r2SCAN run on ordered LaGa3.5Al0.5 in #115 (remark: metallic, and in good metals electrons carry most of the heat) finished: K/G = 2.82, P-wave velocity VP = 4.09 km/s, shear wave velocity = 2.00 km/s, average acoustic velocity = 2.25 km/s, Debye temperature = 245 K, glass limit of κ_lat = 0.60 W/(m·K)
r2SCAN run on Ru2Ca2Si2C in #12 (remark: metallic, and in good metals electrons carry most of the heat) finished: K/G = 1.58, P-wave velocity VP = 6.11 km/s, shear wave velocity = 3.58 km/s, average acoustic velocity = 3.97 km/s, Debye temperature = 457 K, glass limit of κ_lat = 1.1 W/(m·K)
r2SCAN run on Al4Co2Sc5 in #55 (remark: metallic, and in good metals electrons carry most of the heat) finished: K/G = 1.47, P-wave velocity VP = 6.69 km/s, shear wave velocity = 3.99 km/s, average acoustic velocity = 4.42 km/s, Debye temperature = 505 K, glass limit of κ_lat = 1.2 W/(m·K)
r2SCAN+rVV10 run on Sn2GaSb in #122 (remark: metallic, and in good metals electrons carry most of the heat) finished: K/G = 1.75, P-wave velocity VP = 3.87 km/s, shear wave velocity = 2.20 km/s, average acoustic velocity = 2.45 km/s, Debye temperature = 230 K, glass limit of κ_lat = 0.46 W/(m·K)
r2SCAN run on Zn4AuPt2 in #65 (remark: metallic, and in good metals electrons carry most of the heat) finished: K/G = 3.51, P-wave velocity VP = 3.97 km/s, shear wave velocity = 1.81 km/s, average acoustic velocity = 2.04 km/s, Debye temperature = 241 K, glass limit of κ_lat = 0.67 W/(m·K)
r2SCAN+U run on Ba2LaMoO6 in C2/m finished: K/G = 3.00, P-wave velocity VP = 5.42 km/s, shear wave velocity = 2.61 km/s, average acoustic velocity = 2.93 km/s, Debye temperature = 346 K, glass limit of κ_lat = 0.93 W/(m·K)
r2SCAN run on Rh5Ba2Ge4 in #69 (remark: metallic, and in good metals electrons carry most of the heat) finished: K/G = 2.21, P-wave velocity VP = 4.56 km/s, shear wave velocity = 2.42 km/s, average acoustic velocity = 2.71 km/s, Debye temperature = 297 K, glass limit of κ_lat = 0.71 W/(m·K)
r2SCAN run on Mg2OSe in #59 finished: K/G = 1.63, P-wave velocity VP = 6.44 km/s, shear wave velocity = 3.74 km/s, average acoustic velocity = 4.15 km/s, Debye temperature = 501 K, glass limit of κ_lat = 1.3 W/(m·K)
r2SCAN run on Cu2Pt7Y3 in #166 (remark: metallic, and in good metals electrons carry most of the heat) finished: K/G = 3.07, P-wave velocity VP = 4.28 km/s, shear wave velocity = 2.04 km/s, average acoustic velocity = 2.30 km/s, Debye temperature = 262 K, glass limit of κ_lat = 0.69 W/(m·K)
r2SCAN+rVV10 run on AlCdAgTe3 in #8 finished: K/G = 3.13, P-wave velocity VP = 3.48 km/s, shear wave velocity = 1.65 km/s, average acoustic velocity = 1.85 km/s, Debye temperature = 174 K, glass limit of κ_lat = 0.38 W/(m·K)
r2SCAN run on RhCuSe4 in #10 (remark: metallic, and in good metals electrons carry most of the heat) finished: K/G = 1.52, P-wave velocity VP = 3.81 km/s, shear wave velocity = 2.25 km/s, average acoustic velocity = 2.49 km/s, Debye temperature = 271 K, glass limit of κ_lat = 0.61 W/(m·K)
r2SCAN+rVV10 run on InYSe3 in #160 finished: K/G = 2.26, P-wave velocity VP = 3.38 km/s, shear wave velocity = 1.78 km/s, average acoustic velocity = 1.99 km/s, Debye temperature = 193 K, glass limit of κ_lat = 0.41 W/(m·K)